When the etch step (*O)3SiF + HF(g) + HF(g) → (*O)2SiF2 + *OH + HF(g) (HF breaking the Si-O back bond, with a second HF as the proton's relay) on amorphous SiO2 with 1.4 free OH per nm² (at the Si that starts bonded to F at 1.58, O at 1.62, O at 1.64 and O at 1.66 Å, whose 1.66 Å bond breaks, 1.45 nm² cell) is calculated with RPBE//r2SCAN+rVV10 (remark: not checked against measurements; one patch of a glass that a learned potential made; one site of one small amorphous model; the surface is metastable, as it has a lower form), the reaction energy from separated reactants to separated products is -1.32 eV, the energy of reaction for the most favourable site examined, with reactants and products at infinite separation is -1.37 eV, the reaction energy from separated reactants to adsorbed products is -1.37 eV and the desorption energy of the gas-phase product is 0.06 eV. We ran r2SCAN+rVV10//rev-vdW-DF2 on the reaction MoCl* + H* → Mo* + HCl* on Si-terminated Mo3Si(110) (remark: this method puts whole depositions too far uphill) and found that its reaction energy with each species adsorbed separately is 1.90 eV. When *SiCl4 → *SiCl3 + *Cl on C54-TiSi2(111) (Si-terminated) is calculated with RPBE//rev-vdW-DF2 (remark: not checked against measurements), the reaction energy with each species adsorbed separately is -0.22 eV. When the reaction CHCC* → CH* + C2* on Al-terminated RuAl(100) is calculated with r2SCAN+rVV10//rev-vdW-DF2 (remark: not checked against measurements), the reaction energy with each species adsorbed separately is 0.76 eV. We ran r2SCAN+rVV10 on the reaction Si-O + H2O → Si-OH + H-O of one molecule with one Si-O bond in a-Al2SiO5 (at one typical 1.66 Å bond of the attacked SiO4 unit, leaving O shared by 1 Si and 2 Al, its other bonds at 106° and 116° to this one) (remark: this method missed its lab check on reaction energies; a learned potential made the glass; other bonds change too; the search is unsure in glasses with a metal; the attacked bond doesn't fully break) and found that its reaction energy relative to the gas-phase molecule and the pristine glass (negative = exothermic) is 0.86 eV. When CH3C(CH2)(CH3)NH2* → CH3C(CH2)2NH2* + H* on the Mo/N-terminated β-Mo2N(001) surface is calculated with RPBE//rev-vdW-DF2 (remark: not checked against measurements), the reaction energy with each species adsorbed separately is 0.04 eV. We ran r2SCAN+rVV10//rev-vdW-DF2 on dissociation of adsorbed AlH3I into adsorbed AlH3 and an adsorbed I atom on Al-terminated γ-TiAl(110) (remark: this method puts whole depositions too far uphill; a bond is so stretched that an adsorbate may be little more than its pieces; the slab's lower magnetic state isn't used) and found that its reaction energy with each species adsorbed separately is 0.56 eV. When the reaction CNH* → CN* + H* on Co/Si-terminated CoSi2(110) is calculated with RPBE//rev-vdW-DF2 (remark: not checked against measurements), the reaction energy with each species adsorbed separately is 0.44 eV. When the reaction O-H* + MoOCl4 → O-MoOCl3* + HCl at a full inhibitor layer of ethanol (bound by EtOH + OH* → C2H5O* + H2O; 5.4 per nm²) on amorphous Al2O3 with 7.2 OH per 100 Å² of surface (1.11 nm² surface unit cell) is calculated with optB88-vdW//r2SCAN+rVV10 (remark: not checked against measurements; one patch of a glass that a learned potential made; the separated products may be too high; the slab has a lower form), the reaction energy from the separated reactants to the separated products is -0.51 eV. We ran rev-vdW-DF2//r2SCAN+rVV10 on the reaction RuCpEt(CO)2 → Ru(C5H5)Et(CO)* + CO (RuCpEt(CO)2 = dicarbonyl(cyclopentadienyl)(ethyl)ruthenium) on m-ZrO2(-111) hydroxylated with 4.5 bridging OH nm⁻² (1.33 nm² surface unit cell) (remark: not checked against measurements) and found that its E(adsorbed products) − E(separated reactants) is 0.18 eV, its reaction energy from the separated reactants to the separated products is 0.63 eV and its by-product desorption energy is 0.45 eV. When the reaction [C2H5S]* + Hf(NMe2)4 → NMe2* + [C2H5S]Hf(NMe2)3 (Hf(NMe2)4 = tetrakis(dimethylamido)hafnium) at a full inhibitor layer of diethyl sulfide (bound by Et2S → C2H5S* + C2H5*; 2.5 per nm²), less one molecule per cell, on clean (0001) facet of Ru (1.57 nm² surface unit cell) is calculated with r2SCAN+rVV10 (remark: not checked against measurements), the reaction energy from the separated reactants to the separated products is 1.32 eV. We ran rev-vdW-DF2 on the reaction cyclo[C(CH2CH3)CH2CH2CHCH]* → EtCpH* + H* on Al/Ir-terminated IrAl(110) (EtCpH: 1-ethylcyclopentadiene) (remark: not checked against measurements) and found that its reaction energy with each species adsorbed separately is -0.65 eV. When the surface reaction CHNH2_ads → NH2_ads + CH_ads on tetragonal MoSi2(112), Si termination is calculated with rev-vdW-DF2 (remark: not checked against measurements; the surface itself rearranges), the reaction energy with each species adsorbed separately is -1.38 eV. When the reaction MoCl5 → MoCl4* + Cl* at a full inhibitor layer of HCOOH (bound by HCOOH → CHO2* + ½ H2; 7.2 per nm²), less one molecule per cell, on bare Mo(110) (1.54 nm² cell) is calculated with rev-vdW-DF2//r2SCAN+rVV10 (remark: not checked against measurements; a product has no bond to the surface, and might desorb; the inhibitors move aside, over an unknown barrier), the E(adsorbed products) − E(separated reactants) is -1.55 eV. We ran optB88-vdW//r2SCAN+rVV10 on the reaction Mo(C6H6)* + H2 → MoH(C6H6·H)* on amorphous Si3N4 with 4.3 NH2 and 4.3 NH per nm², carrying the product of Mo(C6H6)2 → Mo(C6H6)* + C6H6 (1.16 nm² surface unit cell) (remark: not checked against measurements; its edge-sharing tetrahedra may be unusually reactive; its electronic state is in doubt; one patch of a glass that a learned potential made; the precursor's own reaction is doubtful; the slab has a lower form) and found that its reaction energy to the adsorbed products relative to the separated reactants (annealed surface) is 0.38 eV. When the loss of one H atom from adsorbed CH2CHCH to the Ni(111) surface, leaving CHCHCH* and H* is calculated with RPBE//rev-vdW-DF2 (remark: not checked against measurements), the reaction energy with each species adsorbed separately is -0.05 eV. We ran RPBE//rev-vdW-DF2 on the elementary step *Si2H6 → 2 *SiH3 on the Ru/Si-terminated (110) facet of CsCl-structured RuSi (remark: not checked against measurements; an adsorbate has partly split) and found that its reaction energy with each species adsorbed separately is 0.01 eV. We ran r2SCAN+rVV10//rev-vdW-DF2 on the reaction Co(Me-amd)2* + H* → Co(Me-amd)* + HMe-amd* on Al/Co-terminated CoAl(110) (HMe-amd: N,N'-dimethylacetamidine, Me-amd: N,N'-dimethylacetamidinate) (remark: this method puts whole depositions too far uphill; the energy of spin polarization is rev-vdW-DF2's; the slab's lower magnetic state isn't used) and found that its reaction energy with each species adsorbed separately is 0.66 eV. We ran optB88-vdW//rev-vdW-DF2 on O loss from CH3C(O)2CHC(CH3)O* to give acac* + O* on Ir(211) (acac: acetylacetonate) (remark: not checked against measurements) and found that its reaction energy with each species adsorbed separately is -1.19 eV. When the CCHCH2CH(O)CHC + O → CCHCH(O)CH2CC + OH reaction with all species adsorbed on W(110) is calculated with r2SCAN+rVV10//rev-vdW-DF2 (remark: not checked against measurements), the reaction energy with each species adsorbed separately is 0.22 eV. We ran rev-vdW-DF2 on r2SCAN+rVV10 geometries on the reaction P=O + H2O → P(OH)-OH of one molecule with one P=O bond in Si32P4O74 supercell representing PSG with Si/P = 8 (at one 1.46 Å bond picked as typical, with the attacked P bonded to 4 O, and the double bond's O to 1 P) (remark: the same calculation in r2SCAN+rVV10 missed its lab check on reaction energies; the glass is a bond-switching model) and found that its reaction energy relative to the gas-phase molecule and the pristine glass (negative = exothermic) is 0.33 eV. When the reaction Si2H6 → SiH3* + SiH3* (dissociative adsorption) on unpassivated Rh(111) surface (surface cell area 0.99 nm²) is calculated with rev-vdW-DF2//r2SCAN+rVV10 (remark: not checked against measurements; its electronic state is in doubt; other bonds change too; r2SCAN+rVV10's magnetism here may be an artefact), the E(product) − E(separated reactants) is -5.77 eV. When the reaction NH* + O* → OH* + N* on Si-terminated TaSi2(10-12) is calculated with r2SCAN+rVV10//rev-vdW-DF2 (remark: not checked against measurements; the surface itself rearranges), the reaction energy with each species adsorbed separately is 0.93 eV. We ran rev-vdW-DF2 on r2SCAN+rVV10 geometries on the reaction Si-H + H2O → Si-OH + H2 of one molecule with one Si-H bond in hydrogenated amorphous silicon carbon nitride (SiCN:H) with 39 at.% H (model composition Si36N22C28H54) (one site selected for low TS energy, d(Si–H) = 1.5 Å, attacked Si with 1 H, 1 N and 2 C neighbors, leaving H with 1 Si) (remark: the same calculation in r2SCAN+rVV10 missed its lab check on reaction energies; the glass is a bond-switching model) and found that its ΔE_rxn (vs. free molecule + empty glass, by-product removed to the gas phase, negative = favourable) is -1.07 eV. When the reaction Al(N(CH3)2)2(acac)* → Al(N(CH3)2)(acac)* + N(CH3)2* on Al-terminated θ-CuAl2(001) (acac: acetylacetonate) is calculated with r2SCAN+rVV10//rev-vdW-DF2 (remark: this method puts whole depositions too far uphill), the reaction energy with each species adsorbed separately is -0.03 eV. When the reaction MoOF4 → MoOF3* + F* at a full inhibitor layer of butanethiol (bound by BuSH → C4H9S* + ½ H2; 5.6 per nm²) on pristine (100) surface of TiN (1.78 nm² surface unit cell) is calculated with r2SCAN+rVV10 (remark: not checked against measurements; other bonds change too; the inhibitors move aside, over an unknown barrier; the reference layer relaxed to a lower form), the E(adsorbed products) − E(separated reactants) is -1.83 eV. When the loss of one H atom from adsorbed CH2C to the Cu(111) surface, leaving CHC* and H* is calculated with rev-vdW-DF2 (remark: not checked against measurements), the reaction energy with each species adsorbed separately is 0.34 eV. When the reaction CpH* → (Cp)* + H* on Ni-terminated δ-Ni2Si(100) (axes b < a < c) is calculated with r2SCAN+rVV10//rev-vdW-DF2 (remark: not checked against measurements), the reaction energy with each species adsorbed separately is 0.43 eV. We ran optB88-vdW//rev-vdW-DF2 on the elementary step *CH3 → *CH2 + *H over Sc/Si-terminated ScSi(010) (lattice parameters ordered c < a < b) (remark: not checked against measurements; the program warned about an electronic state) and found that its reaction energy with each species adsorbed separately is 0.62 eV. When the reaction Ru(acac)2(CO)2 → Ru(acac)2(CO)* + CO (Ru(acac)2(CO)2 = bis(acetylacetonato)dicarbonylruthenium) on AlN(0001) slab in which three of every four top aluminum atoms carry NH2 and the fourth carries NH3 (1.00 nm² surface unit cell) is calculated with HSE06-D3(BJ)//r2SCAN+rVV10 (remark: not checked against measurements; the polar slab has an unscreened field), the E(adsorbed products) − E(separated reactants) is -0.01 eV, the reaction energy from the separated reactants to the separated products is 0.22 eV and the by-product desorption energy is 0.23 eV. When AlH(CH3)2Cl* dissociation into AlH(CH3)Cl* and CH3* on the Al/Rh-terminated RhAl(110) surface is calculated with rev-vdW-DF2 (remark: this method puts whole depositions too far uphill; a bond is so stretched that an adsorbate may be little more than its pieces), the reaction energy with each species adsorbed separately is -0.18 eV. We ran r2SCAN+rVV10//rev-vdW-DF2 on cyclo[C(CH)CCCHCH]* isomerization to CHCCHCHCC* over Si-terminated IrSi(011) (indexed with b < a < c) (remark: not checked against measurements) and found that its reaction energy with each species adsorbed separately is 1.10 eV.